RaAc2PdO5 in P4/mbm
functional: r2SCAN + SOC
r²SCAN bandgap including SOC: 2.71 eV

tetragonal CrFe3Pt12 in P4/mmm, no. 123
functional: r²SCAN
atomic volume: 15 Å^3/atom

triclinic La6CoPtIn2 in P-1, no. 2
functional: r²SCAN
La-5d N(EF) per eV per La atom: 0.71
La-4f N(EF) per eV per La atom: 0.094
Co-3d N(EF) per eV per Co atom: 0.21
Pt-5d N(EF) per eV per Pt atom: 0.066
In-5s N(EF) per eV per In atom: 0.013
In-5p N(EF) per eV per In atom: 0.73

tetragonal Ba2Pb2Cu2TaO8Cl in P4/mmm, no. 123
functional: r2SCAN shifted to the HSE06 gap
n⊥c (λ = 589 nm): 2.51
refractive index for 589 nm light polarised parallel to the c-axis: 2.17

tetragonal VAu6In in P4/mmm, no. 123
functional: r²SCAN
smallest gold–gold separation d_min: 2.87 Å
first-neighbor distance r(V–Au): 2.87 Å
first-neighbor distance r(Au–In): 2.94 Å

monoclinic SrV6O11 in Cc, no. 9
functional: r2SCAN+U shifted to the HSE06 gap
long-wavelength refractive index: 2.70
high-frequency dielectric constant ε∞: 7.27
real refractive index (589 nm): 2.79
long-wavelength refractive-index anisotropy: 0.274
589 nm birefringence: 0.922
direct absorption onset at α = 1 μm⁻¹: 1.50 eV

tetragonal Nb3Rh2Ir in P4/mmm, no. 123
functional: r²SCAN
N(EF): 0.79 per eV per atom

ThMn2Ge2 in I4/mmm
functional: r²SCAN
absorptive part of the interband relative permittivity at 0.5 eV: 42
absorptive part of the interband relative permittivity at 0.75 eV: 38
absorptive part of the interband relative permittivity at 1 eV: 24
absorptive part of the interband relative permittivity at 1.25 eV: 19
absorptive part of the interband relative permittivity at 1.5 eV: 22
absorptive part of the interband relative permittivity at 2 eV: 22

Bi2SbAs3 in Pmmn
functional: HSE
theoretical E_gap: 0.0 eV

triclinic C12H14CoN4O6 in P-1, no. 2
functional: r2SCAN+rVV10
depth of the other spin channel's band edge below the valence band maximum: 0.17 eV
energy of the other spin channel's band edge above the conduction band minimum: 0.01 eV

monoclinic FeNi4Pt in C2/m, no. 12
functional: r²SCAN
avg. Bader charge (Fe): 0.62 e
avg. Bader charge (Ni): 0.04 e
avg. Bader charge (Pt): -0.79 e

triclinic C20H36N4O10 in P-1, no. 2
functional: r2SCAN+rVV10 shifted to the HSE06 gap
direct absorption onset at α = 1 μm⁻¹: 6.10 eV
theoretical absorption onset energy minus bandgap: 0.07 eV
direct absorption onset at α = 10 μm⁻¹: 6.12 eV
direct-transition absorption coefficient α(589 nm): 0.00 per μm
maximum theoretical PV efficiency for a 0.5-micrometer-thick absorber (direct absorption only): 0.0 %